CsGeO6Cl (P312), +1.6% uniaxial deformation along [11-20]
functional: mBEEF
electron band mass: 0.74 m0